{"compound": "hafnium telluride HfTe2", "space_group": "P-3m1", "method": "optB86b-vdW", "net spin moment [μB per atom]": 0.00}
{"compound": "Ir3Ge7", "space_group": "Im-3m", "system": "element: Ge", "method": "PBEsol, harmonic", "lowest Γ-point optical phonon frequency (PBEsol, negative if imaginary) [cm-1]": 75, "ω_max(Γ) (PBEsol, no NAC) [cm-1]": 283, "min ω_ph(q) over cell-doubling q (PBEsol, < 0 if imaginary) [cm-1]": 66, "GGA-PBEsol frequency of the leading phonon instability (negative, 0 if absent) [cm-1]": 0, "ω_max (PBEsol phonons) [cm-1]": 283, "centroid of the PBEsol phonon density of states [cm-1]": 169}
{"compound": "Ag-Au-Sn compound Ag3Au2Sn", "space_group": "Fddd", "system": "(012)-oriented surface", "method": "PBEsol", "vacuum work function [eV]": 4.66}
{"compound": "ilmenite SnZnO3", "method": "HSE06", "ΔH_f [eV per atom]": -1.57}
{"compound": "magnesium platinum gallium germanide Mg4Pt2GaGe", "space_group": "P-6m2", "method": "r2SCAN", "calculated bandgap energy [eV]": 0.00}
{"compound": "gadolinium palladium silicide GdPdSi3", "space_group": "P2/m", "method": "Meep, on r2SCAN+rVV10", "wire-grid polarisation extinction ratio for 193 nm light [dB]": 19.0, "optical transmission through the wire-grid polarizer (WGP) at 193 nm [%]": 30}
{"compound": "FeNi4", "space_group": "I4/m", "method": "r2SCAN+DMFT at 600 K with a fixed double counting, paramagnetic, with an assumed rate for phonons", "DMFT resistivity at 600 K [μΩ·cm]": 68, "paramagnetic-state thermoelectric power at 600 K from dynamical mean-field theory [μV K⁻¹]": 28}
{"compound": "Ag-Cd-Ga compound Ag6CdGa", "space_group": "P4/mmm", "method": "r2SCAN, with independent particles", "film extinction coefficient at 193 nm": 1.28, "optical constant n of the film at a wavelength of 193 nm": 1.06, "absorber thickness for OD = 3 at λ = 193 nm [nm]": 87}
{"compound": "TlIn5Se7", "space_group": "P21/m", "method": "r2SCAN", "calculated Kane energy at the minimum direct band gap [eV]": 0.00}
{"compound": "Y-Ni-Zn compound Y12Ni6Zn", "space_group": "Im-3", "method": "r2SCAN", "G-modulus [GPa]": 24, "modulus of elasticity in tension [GPa]": 63}
{"compound": "MoNi8", "space_group": "I4/mmm", "system": "(110) surface", "method": "r2SCAN", "surface energy [J m-2]": 2.38}
{"compound": "InSb2Te4", "space_group": "R-3m", "method": "r2SCAN+rVV10", "mean interband contribution to Im ε between 800 and 2500 nm": 31.6, "average 700–1350 nm optical absorption per particle volume for a small spherical nanoparticle in water [μm² per μm³]": 2.58, "average 400–700 nm optical absorption per particle volume for a small spherical nanoparticle in water [μm² per μm³]": 8.1}
{"compound": "Y-Pt-Ag compound Y3PtAg2", "space_group": "P-3m1", "method": "the Boltzmann equation for a metal (on r2SCAN's electron-phonon coupling, with PBEsol's spin-orbit correction)", "electron MFP at 300 K (r²SCAN, incl. SOC correction if any) [nm]": 8.1, "ρ_ph(300 K) from r2SCAN with any SOC correction [μΩ·cm]": 23.86, "r2SCAN resistivity of a square wire of width 8 nm at 300 K, including any spin-orbit correction [μΩ·cm]": 48.2, "Drude relaxation time at 300 K (r2SCAN, with any spin-orbit correction) [fs]": 13.8, "resistivity anisotropy ρ_max/ρ_min (r2SCAN, with any spin-orbit correction)": 1.01, "ρ_ph(300 K) along the best-conducting direction (r2SCAN, SOC-corrected where applicable) [μΩ·cm]": 23.81}
{"compound": "Ba-Au compound Ba2Au3", "space_group": "Cmcm", "method": "r2SCAN", "G-modulus [GPa]": 16, "modulus of elasticity in tension [GPa]": 43}
{"compound": "KBaGa", "space_group": "P-3m1", "method": "r2SCAN", "remark": "the magnetic order is undecided", "maximum local magnetic moment [Bohr magnetons]": 0.02, "J_s [T]": 0.02, "absolute spin polarisation at the Fermi level [%]": 22}
{"compound": "magnesium titanium oxide MgTi2O4", "space_group": "R3m", "method": "Meep, on r2SCAN", "contrast of the reticle's dense line/space pattern [%]": 100, "best focus (BF) difference between two pitches on the photomask [nm]": 21.1}